Formula, Symmetry, System, Method, Remark, Result, experimental value
monoclinic HfO2, P21/c, -, HSE06@PBE, -, calculated energy gap 5.83 eV, band gap 5.8 eV (monoclinic)
Co₂Mn₂O₉Ta₂, #165, -, PBE+U, -, magnetization M 1.07 μB/atom, -
GeO₄Sn, #65, (001) in-plane biaxial strain of +1%, rigid-ion Morse (force field), -, V/N 10.8 A^3/atom, -
Ga4N, Pm-3m, -, PBEsol, -, D_calc 6.176 g/cm3; average distance from each atom to its closest neighbor 2.321 Å; lattice parameter a 4.286 Å; average distance from the Ga site to the atoms in its nearest-neighbour shell 2.735 Å, -
Al₈AsP₃Sb₄, #160, under 1.5 GPa pressure, PBEsol, -, change in cell volume -2.198 %, -
La₃LuO₆, #8, -, MACE-MPA-0 (machine-learned potential), without LO-TO splitting, highest phonon wavenumber at q = 0 (without LO–TO splitting) 514 cm^-1, -
K2AuCuO4, Amm2, -, PBEsol, -, D_calc 4.552 g/cm3; average distance from each atom to its closest neighbor 2.054 Å; unit-cell parameter c 11.60 Å; average distance from the K site to the atoms in its nearest-neighbour shell 2.877 Å, -
Al₃InMg₂O₈, #166, -, PBE, doubtful, hole effective mass m_h* harmonically averaged over directions 1.797 m_e, -